{"compound": "ordered Zr0.75Ti0.25O2", "space_group": "#6", "method": "r²SCAN", "remark": "doubtful: the cell and its end members may not have kept one structure", "energy of mixing from TiO2 and ZrO2 in the Pnma structure [meV/atom]": 27.65}
{"compound": "In3GaSe2S2", "space_group": "P3m1", "system": "Zn substituting for In (site 4 of 6), 1 in 18", "method": "r2SCAN+D3(BJ)", "substitution energy [eV]": 0.83}
{"compound": "CoCu2O2S2Sr2", "space_group": "#139", "system": "Ni dopant on a Cu site, 1 of 8 replaced", "method": "HSE", "net spin moment of the cell [μB]": 13, "largest spin moment on one atom [μB]": 2.590}
{"compound": "Al2LaMgPt4", "space_group": "#166", "method": "HSE", "theoretical band gap [eV]": 0.00}
{"compound": "Br6CrMgRb(11-20) surface", "space_group": "#149", "system": "6.6 Å thick layer", "method": "r²SCAN", "electron affinity [eV]": 5.70}
{"compound": "Al4Li3Mg", "space_group": "#115", "system": "Zn dopant on a Li site (14-fold site), 1 of 12 replaced", "method": "rev-vdW-DF2", "density of states within about 0.4 eV of the Fermi level [states/eV per atom]": 0.311}
{"compound": "C2Hf2N3Ti3", "space_group": "#166", "system": "Sn dopant on a Hf site, 1 of 8 replaced", "method": "HSE", "substitution energy [eV]": 6.45}
{"compound": "CoHf2Ni3Si4", "space_group": "#115", "method": "r²SCAN", "lattice constant a [Å]": 3.729, "lattice constant c [Å]": 9.588}
{"compound": "Nb2RuSi2", "space_group": "#12", "system": "neutral missing Nb atom, periodic cell with 30 atoms", "method": "GGA-PBEsol", "theoretical gap between filled and empty levels [eV]": 0.000}
{"compound": "Cs2NaVO4", "space_group": "P21/m", "method": "HSE", "theoretical band gap [eV]": 5.69}
{"compound": "Tl2HgSe2", "space_group": "Pbam", "method": "GGA-PBEsol", "mean electron mass [m_e]": 0.28}
{"compound": "Sn3Te", "space_group": "#123", "system": "Pb dopant on a Sn site (next to 4 Sn and 2 Te), 1 of 24 replaced", "method": "r²SCAN", "substitution energy [eV]": -0.12}
{"compound": "In5NP3As", "space_group": "Cm", "system": "(010) surface, 6.1 Å film", "method": "r²SCAN", "mean distance to the nearest neighbour [Å]": 2.383, "distance between the film's outermost nuclei [Å]": 4.916, "shortest distance between two atoms [Å]": 2.079}
{"compound": "GaO3Si(10-10) surface", "space_group": "#162", "system": "8.1 Å thick layer", "method": "HSE", "ionization energy [eV]": 8.20}
{"compound": "BaInRh2", "system": "(10-10) surface slab, roughly 12 angstroms thick, using the ordered phase's crystallographic axes", "method": "DFT-LDA", "density of states within about 0.2 eV of the Fermi level [states/eV per atom]": 0.742}
{"compound": "Sb4Te3", "space_group": "#166", "system": "Ir dopant on a Sb site (3-fold site), 1 of 16 replaced", "method": "PBE0", "theoretical widest gap near the Fermi level [eV]": 0.529, "theoretical gap between filled and empty levels [eV]": 0.529}
{"compound": "RuCo4Cu9", "space_group": "P-6m2", "method": "MACE-MPA-0 (machine-learned potential)", "energy of formation [eV/atom]": 0.15}
{"compound": "Co2O4Rb5", "space_group": "#2", "system": "Fe dopant on a Co site (3-fold site), 1 of 8 replaced", "method": "GGA-PBEsol", "remark": "doubtful", "theoretical widest gap near the Fermi level [eV]": 0.272}
{"compound": "O2V(1 1 0) surface", "space_group": "#63", "system": "4.7 Å thick layer", "method": "PBEsol+DMFT", "largest lasting moment of a d shell in the paramagnet [μB]": 1.877, "largest instantaneous moment of a d shell [μB]": 2.131}
{"compound": "CsNaZnS2", "system": "(001) film, about 8 Å thick (on the ordered crystal's own axes), with Te for the outermost S", "method": "HSE", "ionization energy [eV]": 5.32}
{"compound": "AgInSr6", "space_group": "#12", "system": "neutral In antisite on the Sr site (13-fold site), 32-atom simulation cell, with respect to the elemental phases", "method": "r²SCAN", "defect formation energy [eV]": 0.31}
{"compound": "CMn2Zn(11-20) surface", "space_group": "#166", "system": "5.6 Å thick layer", "method": "HSE", "density of states within about 0.2 eV of the Fermi level [states/eV per atom]": 0.349, "spin polarisation near the Fermi level [%]": -17.36, "largest spin moment on one atom [μB]": 3.313}
{"compound": "stannite-type CdCu2GeTe4", "system": "Bi dopant on a Te site, Bi doping level: 12.5%", "method": "GGA-PBEsol", "theoretical gap between filled and empty levels [eV]": 0.000}
{"compound": "AlGa5N5P", "space_group": "#8", "system": "C dopant on a N site (site 4 of 5), C doping level: 6.67%", "method": "HSE", "theoretical widest gap near the Fermi level [eV]": 0.632, "theoretical gap between filled and empty levels [eV]": 0.000}
{"compound": "BaCoO8SSe", "space_group": "#8", "method": "GGA-PBEsol", "volume [Å³/atom]": 14.2}
{"compound": "ordered SnS0.5Se1.5", "space_group": "#166", "system": "two-dimensional structure, layer number N = 1", "method": "HSE06+D3", "theoretical smallest direct gap [eV]": 1.628}
{"compound": "GeSb4Se4", "space_group": "#164", "system": "In dopant on a Ge site, 1 of 4 replaced", "method": "HSE", "remark": "doubtful: it includes the strain energy of another functional's geometry", "substitution energy [eV]": -0.46}
{"compound": "CSScY", "space_group": "#186", "method": "GGA-PBEsol", "remark": "without LO-TO splitting", "top optical phonon [cm-1]": 568}
{"compound": "CoRuScZr", "space_group": "#216", "method": "DFT-LDA", "density of states within about 0.2 eV of the Fermi level [states/eV per atom]": 0.531, "mean Fermi velocity [10⁵ m/s]": 3.523}
{"compound": "FeSi-type RuSi", "space_group": "P213", "system": "Mo substituting for Si, 1 in 16", "method": "MACE-MPA-0 (machine-learned potential)", "substitution energy [eV]": 1.93}
{"compound": "BiPd3", "space_group": "#51", "system": "Si dopant on a Bi site (site 2 of 2), 1 of 8 replaced", "method": "rMS-RPBEl", "substitution energy [eV]": -0.45}
{"compound": "Ag2PRbS2Se2", "space_group": "#5", "system": "neutral missing S atom, periodic cell with 32 atoms", "method": "GGA-PBEsol", "largest shift of a host atom [Å]": 0.768}